| crystal | symmetry | case | theory | remark | result |
|---|---|---|---|---|---|
| silver | - | (111) film, about 10 Å thick, with Sn for the outermost Ag | PBEsol | doubtful | D(E) averaged from about 0.2 eV below to about 0.2 eV above EF 0.479 states/eV per atom |
| Au | Fm-3m | (111) surface, 9.3 Å film | PBE | - | D(E) averaged from about 0.2 eV below to about 0.2 eV above EF 0.300 states/eV per atom |
| NbSiAs | - | (100) film, about 10 Å thick, with Sn for the outermost As | r2SCAN | - | D(E) averaged from about 0.2 eV below to about 0.2 eV above EF 0.456 states/eV per atom |
| WGeSi | No. 123 | - | PBE | - | D(E) averaged from about 0.2 eV below to about 0.2 eV above EF 0.179 states/eV per atom |
| LiRuGa2 | Fm-3m | (110) surface, 4.3 Å film | PBE | - | D(E) averaged from about 0.2 eV below to about 0.2 eV above EF 0.562 states/eV per atom |
| Ca2SnGe(010) slab | No. 38 | 4.7 Å film | PBE | - | D(E) averaged from about 0.2 eV below to about 0.2 eV above EF 1.066 states/eV per atom |
| WC-type molybdenum mononitride(11-20) slab | No. 187 | 5.7 Å film | PBEsol | - | D(E) averaged from about 0.2 eV below to about 0.2 eV above EF 0.518 states/eV per atom |
| PdAg3(100) slab | No. 139 | 6.2 Å film | PBE | - | D(E) averaged from about 0.2 eV below to about 0.2 eV above EF 0.307 states/eV per atom |
| rock-salt indium phosphide(110) slab | - | 3.9 Å film | PBE+SOC | - | D(E) averaged from about 0.2 eV below to about 0.2 eV above EF 0.269 states/eV per atom |
| NbW2Mo3(100) slab | No. 12 | 14.2 Å film | r2SCAN | - | D(E) averaged from about 0.2 eV below to about 0.2 eV above EF 0.635 states/eV per atom |
| gallium antimonide(110) slab | No. 123 | 11.6 Å film | PBEsol+D3(BJ) | - | D(E) averaged from about 0.2 eV below to about 0.2 eV above EF 0.455 states/eV per atom |
| B2 NiMn | No. 221 | - | PBEsol | - | D(E) averaged from about 0.2 eV below to about 0.2 eV above EF 0.764 states/eV per atom; Fermi-surface average of vF 3.552 10⁵ m/s; spin polarization near the Fermi level -59.32 %; highest spin moment of any atom 3.433 Bohr magnetons |
| FeNiCu | P3m1 | - | r2SCAN | - | D(E) averaged from about 0.2 eV below to about 0.2 eV above EF 0.621 states/eV per atom; Fermi-surface average of vF 4.378 10⁵ m/s; spin polarization near the Fermi level -53.40 %; highest spin moment of any atom 2.822 Bohr magnetons |
| LaNiBP | No. 129 | - | optB86b-vdW | - | D(E) averaged from about 0.2 eV below to about 0.2 eV above EF 0.335 states/eV per atom |
| rock-salt zirconium nitride(001) slab | - | 6.8 Å film | LDA | - | D(E) averaged from about 0.2 eV below to about 0.2 eV above EF 0.317 states/eV per atom |
| Co3Mn(111) slab | No. 221 | 5.9 Å film | RPBE | doubtful | D(E) averaged from about 0.2 eV below to about 0.2 eV above EF 1.775 states/eV per atom |
| Co2HfSi2(100) slab | No. 139 | 7.4 Å film | RPBE | - | D(E) averaged from about 0.2 eV below to about 0.2 eV above EF 0.959 states/eV per atom |
| AuAg | R-3m | (10-11) surface, 7.5 Å film | PBEsol | - | D(E) averaged from about 0.2 eV below to about 0.2 eV above EF 0.289 states/eV per atom |
| face-centered cubic tin | - | - | PBEsol | - | D(E) averaged from about 0.2 eV below to about 0.2 eV above EF 0.532 states/eV per atom; Fermi-surface average of vF 14.88 10⁵ m/s |
| niobium trialuminide | - | (100) film, about 8 Å thick, with Ga for the outermost Al | PBEsol | - | D(E) averaged from about 0.2 eV below to about 0.2 eV above EF 0.649 states/eV per atom |
| nickel monosilicide | - | (001) film, about 11 Å thick | optB86b-vdW | - | D(E) averaged from about 0.2 eV below to about 0.2 eV above EF 0.378 states/eV per atom |
| TaMoSe4 | No. 8 | sheet, 1 layer | r²SCAN+rVV10 | - | D(E) averaged from about 0.2 eV below to about 0.2 eV above EF 0.513 states/eV per atom |
| WSiC2 | No. 156 | - | PBEsol | - | D(E) averaged from about 0.2 eV below to about 0.2 eV above EF 0.269 states/eV per atom; Fermi-surface average of vF 4.595 10⁵ m/s |
| In2AsBi | No. 99 | sheet, 2 layers | r²SCAN+D3(BJ) | - | D(E) averaged from about 0.2 eV below to about 0.2 eV above EF 0.144 states/eV per atom |
| Cu2TeSe | No. 187 | - | LDA | - | D(E) averaged from about 0.2 eV below to about 0.2 eV above EF 0.565 states/eV per atom |
| sulfur(001) slab | No. 221 | 20.3 Å film | PBE | doubtful: the cells may differ in a second way, such as a distortion that only some of them made, so their differences needn't come from the stated change | D(E) averaged from about 0.2 eV below to about 0.2 eV above EF 0.479 states/eV per atom |
| ZrTaC2 | R-3m | (11-20) surface, 4.8 Å film | PBEsol | - | D(E) averaged from about 0.2 eV below to about 0.2 eV above EF 0.499 states/eV per atom |
| h-ZrRuP | P-62m | (10-10) surface, 5.6 Å film | PBE | - | D(E) averaged from about 0.2 eV below to about 0.2 eV above EF 0.820 states/eV per atom |
| HfZr | No. 187 | - | AM05 | - | D(E) averaged from about 0.2 eV below to about 0.2 eV above EF 0.898 states/eV per atom; Fermi-surface average of vF 3.084 10⁵ m/s |
| CoTi | - | (110) film, about 12 Å thick | PBEsol | - | D(E) averaged from about 0.2 eV below to about 0.2 eV above EF 0.984 states/eV per atom |
| CoCuAl2 | - | (110) film, about 10 Å thick, with Ni for the outermost Al | PBEsol | - | D(E) averaged from about 0.2 eV below to about 0.2 eV above EF 0.866 states/eV per atom; spin polarization near the Fermi level -41.50 %; highest spin moment of any atom 1.451 Bohr magnetons |
| Na2HgSn | F-43m | (110) surface, 7.6 Å film | PBE | - | D(E) averaged from about 0.2 eV below to about 0.2 eV above EF 0.323 states/eV per atom |